Crystal	Space group	Theory	Result
Hg2Te	P-3m1	r²SCAN	current spin polarization P (majority minus minority) 0.00 %; lowest plasma frequency ω_p along any direction 5.69 eV; max. eigenvalue of the ω_p tensor 6.01 eV; ρ_0λ 15.6 10⁻¹⁶ Ω m²; resistivity times electron mean free path along the axis where the product is smallest 13.7 10⁻¹⁶ Ω m²; ρλ along the worst axis 16.8 10⁻¹⁶ Ω m²
BiGaSe2	R-3m, No. 166	r2SCAN+rVV10	current spin polarization P (majority minus minority) 0.00 %; RMS Fermi velocity v_F,rms 12.35 10⁵ m/s; lowest plasma frequency ω_p along any direction 1.02 eV; ρ_0λ 30.1 10⁻¹⁶ Ω m²; resistivity times electron mean free path along the axis where the product is smallest 20.4 10⁻¹⁶ Ω m²; ρλ along the worst axis 570.1 10⁻¹⁶ Ω m²
Au2SnSb	Pmn21, No. 31	r²SCAN	current spin polarization P (majority minus minority) 0.00 %; lowest plasma frequency ω_p along any direction 3.35 eV; max. eigenvalue of the ω_p tensor 4.94 eV; ρ_0λ 21.3 10⁻¹⁶ Ω m²; resistivity times electron mean free path along the axis where the product is smallest 15.0 10⁻¹⁶ Ω m²; ρλ along the worst axis 30.9 10⁻¹⁶ Ω m²
SrC6F	P-6m2, No. 187	r²SCAN	current spin polarization P (majority minus minority) 0.00 %